We ran binary-encounter-Bethe (BEB) theory on G0W0 levels//ωB97X-D3(BJ) on gaseous BH3(AsH3) (name: (arsine)trihydridoboron) (remark: not checked against measurements) and found that its rate coefficient for ionization by electron impact (Maxwell–Boltzmann distribution, k_BT_e = 2 eV) is 2e-16 m³/s, its rate coefficient for ionization by electron impact (Maxwell–Boltzmann distribution, k_BT_e = 3 eV) is 1.9e-15 m³/s, its rate coefficient for ionization by electron impact (Maxwell–Boltzmann distribution, k_BT_e = 5 eV) is 1.3e-14 m³/s and its rate coefficient for ionization by electron impact (Maxwell–Boltzmann distribution, k_BT_e = 10 eV) is 6.7e-14 m³/s.
We ran binary-encounter-Bethe (BEB) theory on G0W0 levels//ωB97X-D3(BJ) on gaseous Ta(OEt)2 (name: diethoxotantalum) (remark: not checked against measurements; a ground state's spin is unsure) and found that its rate coefficient for ionization by electron impact (Maxwell–Boltzmann distribution, k_BT_e = 2 eV) is 2.1e-15 m³/s, its rate coefficient for ionization by electron impact (Maxwell–Boltzmann distribution, k_BT_e = 3 eV) is 9.8e-15 m³/s, its rate coefficient for ionization by electron impact (Maxwell–Boltzmann distribution, k_BT_e = 5 eV) is 4.3e-14 m³/s and its rate coefficient for ionization by electron impact (Maxwell–Boltzmann distribution, k_BT_e = 10 eV) is 1.8e-13 m³/s.
When gaseous SiCl3Br (name: bromotrichlorosilane) is calculated with binary-encounter-Bethe (BEB) theory on G0W0 levels//ωB97X-D3(BJ) (remark: not checked against measurements), the rate coefficient for ionization by electron impact (Maxwell–Boltzmann distribution, k_BT_e = 2 eV) is 2.6e-16 m³/s, the rate coefficient for ionization by electron impact (Maxwell–Boltzmann distribution, k_BT_e = 3 eV) is 2.7e-15 m³/s, the rate coefficient for ionization by electron impact (Maxwell–Boltzmann distribution, k_BT_e = 5 eV) is 2.1e-14 m³/s and the rate coefficient for ionization by electron impact (Maxwell–Boltzmann distribution, k_BT_e = 10 eV) is 1.1e-13 m³/s.
When gaseous Lu(OH)2 (name: dihydroxolutetium) is calculated with binary-encounter-Bethe (BEB) theory on G0W0 levels//ωB97X-D3(BJ) (remark: not checked against measurements), the rate coefficient for ionization by electron impact (Maxwell–Boltzmann distribution, k_BT_e = 2 eV) is 1.1e-15 m³/s, the rate coefficient for ionization by electron impact (Maxwell–Boltzmann distribution, k_BT_e = 3 eV) is 4.7e-15 m³/s, the rate coefficient for ionization by electron impact (Maxwell–Boltzmann distribution, k_BT_e = 5 eV) is 1.9e-14 m³/s and the rate coefficient for ionization by electron impact (Maxwell–Boltzmann distribution, k_BT_e = 10 eV) is 7.2e-14 m³/s.
When gaseous Mo(CO)5(PMe3) (name: pentacarbonyl(trimethylphosphine)molybdenum) is calculated with binary-encounter-Bethe (BEB) theory on G0W0 levels//ωB97X-D3(BJ) (remark: not checked against measurements), the rate coefficient for ionization by electron impact (Maxwell–Boltzmann distribution, k_BT_e = 2 eV) is 1.7e-15 m³/s, the rate coefficient for ionization by electron impact (Maxwell–Boltzmann distribution, k_BT_e = 3 eV) is 9.4e-15 m³/s, the rate coefficient for ionization by electron impact (Maxwell–Boltzmann distribution, k_BT_e = 5 eV) is 5e-14 m³/s and the rate coefficient for ionization by electron impact (Maxwell–Boltzmann distribution, k_BT_e = 10 eV) is 2.4e-13 m³/s.
When gaseous IrCp(py) (name: (cyclopentadienyl)(pyridine)iridium) is calculated with binary-encounter-Bethe (BEB) theory on G0W0 levels//ωB97X-D3(BJ) (remark: not checked against measurements), the rate coefficient for ionization by electron impact (Maxwell–Boltzmann distribution, k_BT_e = 2 eV) is 1.9e-15 m³/s, the rate coefficient for ionization by electron impact (Maxwell–Boltzmann distribution, k_BT_e = 3 eV) is 1.1e-14 m³/s, the rate coefficient for ionization by electron impact (Maxwell–Boltzmann distribution, k_BT_e = 5 eV) is 5.9e-14 m³/s and the rate coefficient for ionization by electron impact (Maxwell–Boltzmann distribution, k_BT_e = 10 eV) is 2.6e-13 m³/s.
When gaseous TiCl3(OiPr) (name: trichloro(isopropoxo)titanium) is calculated with binary-encounter-Bethe (BEB) theory on G0W0 levels//ωB97X-D3(BJ) (remark: not checked against measurements), the rate coefficient for ionization by electron impact (Maxwell–Boltzmann distribution, k_BT_e = 2 eV) is 3.6e-16 m³/s, the rate coefficient for ionization by electron impact (Maxwell–Boltzmann distribution, k_BT_e = 3 eV) is 3.7e-15 m³/s, the rate coefficient for ionization by electron impact (Maxwell–Boltzmann distribution, k_BT_e = 5 eV) is 2.8e-14 m³/s and the rate coefficient for ionization by electron impact (Maxwell–Boltzmann distribution, k_BT_e = 10 eV) is 1.6e-13 m³/s.
When gaseous AsMe2(NHMe) (name: dimethyl(methylamino)arsine) is calculated with binary-encounter-Bethe (BEB) theory on G0W0 levels//ωB97X-D3(BJ) (remark: not checked against measurements), the rate coefficient for ionization by electron impact (Maxwell–Boltzmann distribution, k_BT_e = 2 eV) is 6.1e-16 m³/s, the rate coefficient for ionization by electron impact (Maxwell–Boltzmann distribution, k_BT_e = 3 eV) is 4.2e-15 m³/s, the rate coefficient for ionization by electron impact (Maxwell–Boltzmann distribution, k_BT_e = 5 eV) is 2.5e-14 m³/s and the rate coefficient for ionization by electron impact (Maxwell–Boltzmann distribution, k_BT_e = 10 eV) is 1.2e-13 m³/s.
When gaseous WO2Me (name: methyldioxotungsten) is calculated with binary-encounter-Bethe (BEB) theory on G0W0 levels//ωB97X-D3(BJ) (remark: not checked against measurements), the rate coefficient for ionization by electron impact (Maxwell–Boltzmann distribution, k_BT_e = 2 eV) is 2.3e-16 m³/s, the rate coefficient for ionization by electron impact (Maxwell–Boltzmann distribution, k_BT_e = 3 eV) is 2e-15 m³/s, the rate coefficient for ionization by electron impact (Maxwell–Boltzmann distribution, k_BT_e = 5 eV) is 1.4e-14 m³/s and the rate coefficient for ionization by electron impact (Maxwell–Boltzmann distribution, k_BT_e = 10 eV) is 7.3e-14 m³/s.
When gaseous SiF3(NiPr2) (name: (diisopropylamino)trifluorosilane) is calculated with binary-encounter-Bethe (BEB) theory on G0W0 levels//ωB97X-D3(BJ) (remark: not checked against measurements), the rate coefficient for ionization by electron impact (Maxwell–Boltzmann distribution, k_BT_e = 2 eV) is 3e-16 m³/s, the rate coefficient for ionization by electron impact (Maxwell–Boltzmann distribution, k_BT_e = 3 eV) is 2.9e-15 m³/s, the rate coefficient for ionization by electron impact (Maxwell–Boltzmann distribution, k_BT_e = 5 eV) is 2.3e-14 m³/s and the rate coefficient for ionization by electron impact (Maxwell–Boltzmann distribution, k_BT_e = 10 eV) is 1.4e-13 m³/s.
When gaseous AuMe2 (name: dimethylgold) is calculated with binary-encounter-Bethe (BEB) theory on G0W0 levels//ωB97X-D3(BJ) (remark: not checked against measurements), the rate coefficient for ionization by electron impact (Maxwell–Boltzmann distribution, k_BT_e = 2 eV) is 4.7e-16 m³/s, the rate coefficient for ionization by electron impact (Maxwell–Boltzmann distribution, k_BT_e = 3 eV) is 3.5e-15 m³/s, the rate coefficient for ionization by electron impact (Maxwell–Boltzmann distribution, k_BT_e = 5 eV) is 2.1e-14 m³/s and the rate coefficient for ionization by electron impact (Maxwell–Boltzmann distribution, k_BT_e = 10 eV) is 1e-13 m³/s.
We ran binary-encounter-Bethe (BEB) theory on Hartree-Fock orbitals with an ωB97M-V threshold on gaseous V(NH2)4 (name: tetraamidovanadium) (remark: not checked against measurements; its ionization threshold is unsure) and found that its rate coefficient for ionization by electron impact (Maxwell–Boltzmann distribution, k_BT_e = 2 eV) is 4e-16 m³/s, its rate coefficient for ionization by electron impact (Maxwell–Boltzmann distribution, k_BT_e = 3 eV) is 3e-15 m³/s and its rate coefficient for ionization by electron impact (Maxwell–Boltzmann distribution, k_BT_e = 5 eV) is 1.8e-14 m³/s.
When gaseous Si(nBu)F2 (name: butyldifluorosilicon) is calculated with binary-encounter-Bethe (BEB) theory on G0W0 levels//ωB97X-D3(BJ) (remark: not checked against measurements), the rate coefficient for ionization by electron impact (Maxwell–Boltzmann distribution, k_BT_e = 2 eV) is 2.6e-16 m³/s, the rate coefficient for ionization by electron impact (Maxwell–Boltzmann distribution, k_BT_e = 3 eV) is 2.3e-15 m³/s, the rate coefficient for ionization by electron impact (Maxwell–Boltzmann distribution, k_BT_e = 5 eV) is 1.7e-14 m³/s and the rate coefficient for ionization by electron impact (Maxwell–Boltzmann distribution, k_BT_e = 10 eV) is 9.8e-14 m³/s.
We ran binary-encounter-Bethe (BEB) theory on G0W0 levels//ωB97X-D3(BJ) on gaseous nBuSH (name: 1-butanethiol) (remark: not checked against measurements) and found that its rate coefficient for ionization by electron impact (Maxwell–Boltzmann distribution, k_BT_e = 2 eV) is 4.1e-16 m³/s, its rate coefficient for ionization by electron impact (Maxwell–Boltzmann distribution, k_BT_e = 3 eV) is 3.3e-15 m³/s, its rate coefficient for ionization by electron impact (Maxwell–Boltzmann distribution, k_BT_e = 5 eV) is 2.2e-14 m³/s and its rate coefficient for ionization by electron impact (Maxwell–Boltzmann distribution, k_BT_e = 10 eV) is 1.1e-13 m³/s.